Computed values

a-Ga<sub>2</sub>O<sub>3</sub>/single-layer molybdenum disulfide interface by r²SCAN with hybrid band edges (remark: a learned potential made the glass; this method failed its lab check) -> electron barrier 0.221 eV, hole barrier 2.376 eV
single-layer tungsten diselenide/graphite by r²SCAN+rVV10 with HSE06 band edges (remark: this method failed a lab check: a barrier's change between two contacts, against spectra) -> electron barrier 1.022 eV, hole barrier 0.728 eV
Pm-3m YPd3(100) on Pnnm InS(100) by r²SCAN+rVV10 with HSE06 band edges (remark: this method failed a lab check: a barrier's change between two metals on one substrate) -> electron barrier -0.09 eV, hole barrier 1.98 eV
tetragonal silver indium selenide (101) contacted by hcp erbium (0001) by r²SCAN+rVV10 with HSE06 band edges (remark: this method failed a lab check: a barrier's change between two metals on one substrate; 4f levels left out) -> electron barrier -0.27 eV, hole barrier 1.15 eV
orthorhombic yttrium fluoride (010) contacted by tetragonal Zr<sub>2</sub>Ni (101) by r²SCAN+rVV10 with HSE06 band edges (remark: this method failed a lab check: a barrier's change between two metals on one substrate) -> electron barrier 2.60 eV, hole barrier 7.72 eV
interface between titanium disilicide and silicon (100), with segregated Ba by r²SCAN with HSE06 band edges (remark: this method failed its lab check) -> electron barrier 0.31 eV, hole barrier 0.81 eV
single-layer gallium selenide/ruthenium aluminide (110) by r²SCAN+rVV10 with HSE06 band edges (remark: this method failed a lab check: a barrier's change between two contacts, against spectra) -> electron barrier 0.986 eV, hole barrier 2.002 eV
a-Ga<sub>0.6</sub>Hf<sub>0.4</sub>O<sub>1.7</sub>/AlGaAs<sub>2</sub> interface by r²SCAN with hybrid band edges (remark: a learned potential made the glass; this method failed its lab check) -> electron barrier 0.30 eV, hole barrier 3.294 eV
tetragonal CsAgO (101) contacted by cubic scandium trialuminide (111) by r²SCAN+rVV10 with HSE06 band edges (remark: this method failed a lab check: a barrier's change between two metals on one substrate) -> electron barrier 0.44 eV, hole barrier 2.30 eV
Pm-3m SrMg(110) on Pmc21 InGaN2(100) [wurtzite (11-20)] by r²SCAN+rVV10 with HSE06 band edges (remark: this method failed a lab check: a barrier's change between two metals on one substrate) -> electron barrier 0.31 eV, hole barrier 1.28 eV
interface between hafnium disilicide and silicon (110), with segregated Be by r²SCAN with HSE06 band edges (remark: this method failed its lab check) -> electron barrier 0.53 eV, hole barrier 0.59 eV
Gd on Si(001) by r²SCAN with HSE06 band edges (remark: 4f levels left out) -> electron barrier 0.09 eV, hole barrier 1.03 eV; vs observed: Gd on Si: Schottky barrier for electrons = 0.37 eV (n-type Si, contact is silicide formed by reaction of the metal)
Ta2Se on 3C-SiC(110) by r²SCAN with HSE06 band edges (remark: this method failed its lab check) -> electron barrier 0.00 eV, hole barrier 2.22 eV
Ni(111) on YPO4(100) (zircon structure) by r²SCAN+rVV10 with HSE06 band edges -> electron barrier 3.73 eV
a-ScO<sub>1.29</sub>N<sub>0.14</sub>/4H-SiC interface by r²SCAN with hybrid band edges (remark: a learned potential made the glass; this method failed a lab check: barrier for electrons) -> electron barrier 0.422 eV
N-for-Si substitution at the C49-TiSi<sub>2</sub>(010)//Si(001) interface, at a coverage of 1.69 × 10¹⁴ atoms cm⁻² by r²SCAN (remark: another sort of site lies lower; an idealized interface; this method failed its lab check) -> electron barrier 0.39 eV, hole barrier 0.39 eV